Calculated properties

## bare Ta(110), ordered monolayer of the phosphonic acid C10H6F17O3P (R-PO(OH)2 → RPO3* + H2, R = 1H,1H,2H,2H-perfluorodecyl), 2.61 molecules per nm², 1 per cell
BEEF-vdW on rev-vdW-DF2 geometries results
remark: this kind of calculation missed its lab check; such changes were mostly too negative
overlayer-induced change in work function ΔW: -1.31 eV

## Si3N4 on the polar faces of GaN, N atom (bonded to 1 H at 1.01 Å and 3 Ga at 1.95 to 1.96 Å; bonded to the added H; 6.2 Å into the GaN from the interface at the N face (000-1) of GaN) at interstitial H (charge +1; 5.2 Å into the GaN from the interface at the N face (000-1) of GaN) in a stack
r²SCAN ΔSCF on HSE06 geometries results
remark: atoms' shifts narrowly missed their lab check; one small model of the interface
N 1s CLS vs. the mean BE in the defect-free GaN interior: 1.30 eV

## a 5-atom W cluster on bare rutile TiO2(110), lowest form found, unreacted with the surface
r²SCAN+rVV10 results
remark: this method missed its lab check; the program warned about an electronic state; depends on the slab's thickness
energy per atom relative to the bulk metal: 2.52 eV
energy released per atom on forming the adsorbed cluster from free gas-phase atoms (positive if exothermic): 5.83 eV

## O vacancy near the o-Hf0.5Zr0.5O2(100)/a-Al2O3 interface, 2.1 Å from interface 2 on the o-Hf0.5Zr0.5O2 side, site with 1 Hf and 2 Zr neighbours
HISS results
remark: one site in one model; the same calculation in HSE06 missed its lab check
spacing of the (q/q−1) and (q+1/q) charge transition levels, U_eff = ε(q/q−1) − ε(q+1/q), at q = +1: 0.38 eV
spacing of the (q/q−1) and (q+1/q) charge transition levels, U_eff = ε(q/q−1) − ε(q+1/q), at q = 0: 1.33 eV
spacing of the (q/q−1) and (q+1/q) charge transition levels, U_eff = ε(q/q−1) − ε(q+1/q), at q = -1: -0.11 eV

## amorphous In-Ga-O with In:Ga = 1:5, O atom (neighbours Ga at 1.87 Å (which has 5 O), Ga at 1.96 Å (5 O), Ga at 1.99 Å (5 O)), pristine, quenched model 4, 1 eV broadening, energies calibrated against the measured ZnO peak
r²SCAN with a full core hole results
remark: not checked against measurements; a learned potential made the glass
O K-edge absorption cross section at the 1st of 3 peaks: 1.32 Mb
O K-edge XAS peak cross-section (peak 2 of 3): 0.89 Mb
O K-edge XAS peak height (absolute cross section, 3rd of 3 peaks): 0.40 Mb

## α-alumina, complex of Zn replacing Al and F replacing O, charge +1, spin 1/2, about C1 symmetry, nucleus: O with 4 Al at 1.87 to 2.03 Å, 2.51 Å from the atom with the most spin
r²SCAN on HSE06 geometries results
quadrupolar coupling constant χ of oxygen-17: -0.99 MHz
local spin population from Voronoi analysis: 0.125 electrons

## gaseous BOBr, name: bromooxoboron
G0W0@ωB97X-D3(BJ)//ωB97X-D3(BJ) results
negative of the energy of occupied level 1 relative to vacuum, counted from the highest, degenerate levels grouped: 12.3 eV
negative of the energy of occupied level 2 relative to vacuum, counted from the highest, degenerate levels grouped: 14.0 eV
negative of the energy of occupied level 3 relative to vacuum, counted from the highest, degenerate levels grouped: 15.0 eV
negative of the energy of occupied level 4 relative to vacuum, counted from the highest, degenerate levels grouped: 16.5 eV

## reaction IrCp(CO)2* → Ir(CO)2* + (Cp)* on Ir(111) precovered with 3.7 NH per nm², periodic surface cell of 1.61 square nanometres
rev-vdW-DF2 results
remark: this method missed its lab check on clean surfaces' barriers; an adsorbate's ring lies on the surface, and has nearly left its metal; the layer has a lower arrangement that the search missed; the search may have missed a lower arrangement of the layer
activation energy (Ea) relative to the adsorbed reactant state: 0.44 eV

## interstitial-type O defect near the boundary of non-crystalline Al2O3 on non-crystalline In3GaZn2O8, inside the amorphous Al2O3 film, 5.0 Å off interface 2, 0 state bonded to 2 aluminum and 1 oxygen, -2 state bonded to 3 aluminum
r2SCAN meta-GGA results
remark: one site in one model; shallow levels aren't counted; its depth differs with its charge
stable charge state at the a-In3GaZn2O8 VBM: 0.00 e
q at EF = E_CBM of amorphous In3GaZn2O8: -2 e

## α-cristobalite SiO2(101) surface with 4.9 single silanol groups per nm², band of the O-H stretch of weakly hydrogen-bonded OH bonded to Si (the higher in wavenumber of 2 such; 2 modes per cell) at the reacting site before the step O-H* + Ru(EtCp)(dmpd) → O-Ru(EtCp)* + Hdmpd (dmpd = 2,4-dimethylpentadienyl), slab model with a cell area of 1.6 nm²
r²SCAN+rVV10 results
remark: not checked against measurements
IR band intensity per simulation cell (electric field along the surface normal): 8.9 km/mol

## Al2O3 on (0001)-oriented Al0.25Ga0.75N, Al atom (bonded to 4 O at 1.75 to 1.84 Å; 2.2 Å from the defect's centre; 4.1 Å into the amorphous Al2O3 from the interface at the Ga face (0001) of Al0.25Ga0.75N) at an O vacancy (charge +2; 3.6 Å into the amorphous Al2O3 from the interface at the Ga face (0001) of Al0.25Ga0.75N) in a stack
r²SCAN ΔSCF on HSE06 geometries results
remark: atoms' shifts narrowly missed their lab check; one small model of the interface; the glass has partly ordered; includes a wider rearrangement of the stack; the frozen core made Al's shifts 12% off in test molecules
Al 2p binding energy shift with respect to the same atom without the defect: 1.29 eV

## a-InGaZnO (In:Ga:Zn = 2:1:2), O atom (neighbours Ga at 1.85 Å (which has 4 O), Ga at 1.85 Å (4 O), In at 2.31 Å (5 O); 2.44 Å from the defect) at an O vacancy (charge 0; the missing O was bonded to 2 In and 2 Ga; nearest metals In at 1.9 Å, Ga at 2.1 Å, Ga at 2.2 Å, In at 2.4 Å and Zn at 2.9 Å), smeared by 1 eV, energy axis anchored to the peak position measured for ZnO
r²SCAN with a full core hole results
remark: such values missed their lab check; a learned potential made the glass; it may ionize in a larger cell
rising-edge energy at 0.25 Mb in the O K-edge absorption spectrum: 531.67 eV
O K-edge XAS centroid (528–548 eV): 538.69 eV
E_peak (O K-edge XAS, peak 1 of 4): 533.2 eV
O K-edge XAS peak position (peak 2 of 4): 536.2 eV
O K-edge absorption peak energy (3rd of 4 peaks): 543.3 eV
location of the 4th of 4 maxima in the O K-edge absorption cross-section: 546.4 eV

## amorphous Hf0.5Zr0.5O2 film on amorphous SiO2, O atom (bonded to 3 Zr at 2.02 to 2.20 Å; 2.1 Å from the defect's centre; 5.1 Å into the amorphous Hf0.5Zr0.5O2 from the interface) at an O vacancy (charge +2; 5.6 Å into the amorphous Hf0.5Zr0.5O2 from the interface) in a stack
PBEsol ΔSCF on HSE06 geometries results
remark: atoms' shifts narrowly missed their lab check; one small model of the interface; includes a wider rearrangement of the stack
O 1s XPS peak shift toward higher binding energy from the average position inside the amorphous Hf0.5Zr0.5O2 before the defect is introduced: 0.26 eV
O 1s initial-state shift with respect to the average binding energy in the interior of the amorphous Hf0.5Zr0.5O2 without the defect: 0.31 eV
O 1s final-state shift, referenced to the mean peak position in the interior of the pristine amorphous Hf0.5Zr0.5O2: -0.05 eV

## reaction Ru(acac)2* → Ru(CH3C(O)CHC(CH2)O)(acac)* + H* on Al/Ru-terminated RuAl(110), acac: acetylacetonate
rev-vdW-DF2 results
transition-state C–H bond length for the bond being broken: 1.44 Å
magnitude of the imaginary frequency at the transition state in the rigid-slab approximation: 773 1/cm
transition-state net Bader charge of the adsorbate: -1.32 e
zero-point vibrational energy correction to the forward reaction barrier: -0.15 eV

## near-interface Zr_Al in an a-ZrO2/a-Al2O3 stack, a-Al2O3 side, 0.8 Å from interface 1, site with 5 O nearest neighbors
r2SCAN meta-GGA results
remark: one site in one model; shallow levels aren't counted; includes a wider rearrangement of the stack
stable charge state at the a-ZrO2 VBM: 1 e
q at EF = E_CBM of amorphous ZrO2: -1 e

## gaseous ZnF(OH), name: fluoro(hydroxo)zinc
binary-encounter-Bethe (BEB) theory on G0W0 levels//ωB97X-D3(BJ) results
remark: this method missed its lab check
total electron-impact ionization cross section at the peak: 6.15 Å²

## reaction CH4* → CH3* + H* on Al-terminated γ-TiAl(110) precovered with 4.4 Al(CH3) per nm², periodic surface cell of 1.37 square nanometres
harmonic transition-state theory on RPBE//rev-vdW-DF2 results
remark: the reactant is unbound in this method, so this means little
log10(k1/s⁻¹), forward step, T = 200 °C: -9.8
log10(k1/s⁻¹), forward step, T = 300 °C: -6.3
log10(k1/s⁻¹), forward step, T = 400 °C: -3.8

## HfSiO4 [I41/amd], interstitial Ti
DD-RSH-CAM results
remark: a lower state may be missing; a further charge may be stable; this method missed its lab check
most positive stable charge state: 4 e

## trimolybdenum silicide [Pm-3n, no. 223], isolated 0.92 nm thick (100) slab, transport at 300 K along the in-plane <100> axis of higher resistivity, slab of 7 atomic layers ending in Mo/Si planes on both sides
RPBE on rescaled r²SCAN geometries results
remark: not checked against measurements
width-normalised Sharvin conductance GSh/W: 8.45 G₀/nm
ballistic conductance per unit cross-sectional area: 0.709 ×10¹⁵ S/m²
ballistic conductance per unit area normalised by its bulk value: 0.882
relative conductivity σ/σ_bulk (constant-τ approximation, same τ for both): 0.579

## solid Dy(bipy)(hfac)3, type: molecular crystal, space group: P21/c, Z (primitive): 8, model: ordered (actual crystal disordered)
r²SCAN+rVV10//rev-vdW-DF2 results
remark: the same calculation in rev-vdW-DF2 missed its lab check on differences between like compounds
static-lattice sublimation energy: 196.7 kJ mol⁻¹
ΔH_sub(298 K) estimated as ΔE_static − 2RT: 191.7 kJ mol⁻¹

## Mo-site In in amorphous MoN, averaged over sites
r2SCAN meta-GGA results
remark: not checked against measurements; a learned potential made the glass
ΔE_sub, reference: bulk In, bulk Mo: 2.32 eV

## a-InGaZnO (In:Ga:Zn = 2:1:3), O atom (bonded to 2 In and 2 Zn; 3.63 Å from the defect) at an O vacancy (charge 0; the missing O was bonded to 3 In and 1 Zn; nearest metals In at 1.7 Å, Zn at 1.9 Å, In at 2.5 Å, In at 2.6 Å and In at 3.2 Å)
HSE06 on r²SCAN geometries results
remark: such values missed their lab check; a learned potential made the glass; includes a lasting rearrangement of the glass
oxygen-17 quadrupolar coupling C_Q: -2.92 MHz

## zinc blende AlN with B on 16.7% of the cation sites and Gd on 16.7% of the cation sites, stress-free, one quasi-random Al32B8Gd8N48 cell
HSE06 on r²SCAN+rVV10 geometries results
remark: not checked against measurements; sensitive to the k-mesh or electronic state
relative energy with respect to the wurtzite phase: 63.7 meV per formula unit

## a free-standing (0001) film of 4 cation layers cut from hexagonal (P-3m1) La2O3, indexed on a 3.9 × 3.9 × 6.1 Å cell, 2×2 cell, with 1 × (O replaced by 2 F) on each face per 53 Å² cell
r²SCAN+rVV10 results
remark: not checked against measurements; it may have no barrier to the lower form; only metastable
surface energy per unit area (mean of both faces, relative to the crystal and free HF and H2O at 0 K): 0.2 J m⁻²
energy relative to the bulk hexagonal (P-3m1) phase and free HF and H2O at 0 K: 104.4 meV per cation
surface reaction energy for HF on the bare film, per O swapped for 2 F with H2O eliminated (negative if downhill): -2.411 eV
energy relative to the most stable structure found for this film: 21 meV per cation
unsigned vacuum potential jump ΔV_vac between opposite faces: 0.07 eV
ionization potential change ΔI compared with the bare slab (bulk valence band top to vacuum level, both faces averaged): 0.05 eV

## Ga vacancy (V_Ga) near the heterojunction of pseudomorphic Al0.5Ga0.5N with GaN(0001), 1.6 Å into the GaN from interface 2 (N-face (000-1) GaN against Al0.5Ga0.5N), site bonded to 4 N
HSE06 hybrid DFT results
remark: one site in one model; the defect moves or rebonds away from this site
total spin magnetization in charge state +4: 1 μB
R_min(N-N) across the vacancy (charge +4): 1.26 Å
highest Hirshfeld atomic spin density, on N, q = +4: 0.75 μB

## first intermediate in the aqueous cleavage of the Si-O bond of Si(OSi(OH)3)2(OH)-OSi(OH)3 (a cluster model of SiO2) by water (helped by H3PO4), 3 further explicit waters, etchant at 1 mol/L, associative path; at this point: adduct
B3LYP-D4/C-PCM results
length of the Si–O bond to the leaving group: 1.752 Å

## restructured bare (0001) surface of β-Si3N4 following adsorption of 18.7 hydrogen atoms per square nanometer, reaction 1/2 H2(g) → H(surface), in-plane supercell area: 1.50 nm2
HSE06//r²SCAN+rVV10 results
remark: not checked against measurements; a rebuilt layer, which a real surface needn't reach; its edge-sharing tetrahedra may be unusually reactive
average reaction energy from zero to this coverage: -0.74 eV
coverage-averaged reaction energy, 12.0 nm⁻² → this coverage: 0.22 eV

## amorphous In-Ga oxide (In:Ga = 2:1), Ga atom (with a share of the trapped electrons; neighbours O at 1.84, 1.86 and 1.94 Å; nearest metal In at 2.58 Å; 1.94 Å from the defect) at an O vacancy holding one H (charge -1; as H on metal; the missing O was bonded to 2 In and 2 Ga; nearest metals In at 1.9 Å, Ga at 1.9 Å, Ga at 2.1 Å, In at 2.6 Å and Ga at 3.5 Å)
r2SCAN meta-GGA results
remark: such values missed their lab check; a learned potential made the glass; metals trap two of the electrons, and in HSE06 such forms are almost never as stable as charge +1
⁷¹Ga quadrupole coupling constant (C_Q): 15.0 MHz
electric-field-gradient (EFG) asymmetry η: 0.35

## InP [F-43m], interstitial H at the In core of the perfect 60° dislocation, Burgers vector 1/2⟨110⟩, line along ⟨110⟩, glide plane (111), core structure: glide set, with a 5/7 ring and a single period, one defect per 16.7 Å of line
HSE06 on r²SCAN geometries results
remark: the same calculation in r2SCAN missed its lab check in Si; includes the potential of a charged line, which depends on the cell
binding energy to the dislocation (positive = attractive) at a Fermi level 0.24 eV above the VBM: 0.55 eV
binding energy to the dislocation (positive = attractive) at a Fermi level 1.2 eV above the VBM: 1.15 eV

## a-InGaZnO (In:Ga:Zn = 1:4:1), Ga atom (bonded to 4 O; to 5 O without the defect; 3.75 Å from the defect) at an O vacancy (charge 0; the missing O was bonded to 2 Ga and 1 Zn; nearest metals Ga at 1.5 Å, Ga at 1.6 Å, Zn at 2.7 Å, Ga at 3.0 Å and Ga at 3.5 Å)
LAK on r²SCAN geometries results
remark: such values missed their lab check; a learned potential made the glass
⁷¹Ga quadrupole coupling constant (C_Q): 20.7 MHz

## Ti-site Ge in amorphous Ti35Al15N50, averaged over sites
RPBE on r²SCAN geometries results
remark: not checked against measurements; a learned potential made the glass
ΔE_sub, reference: bulk Ge, bulk Ti: 3.64 eV

## CH2CH(CH2)NC(CH3)NC(CH2)CH2 adsorbed on Al-terminated NiAl(100)
RPBE//rev-vdW-DF2 results
remark: the same calculation in rev-vdW-DF2 missed its lab check
reaction energy to form it from the gases CH4, NH3 and H2: 7.81 eV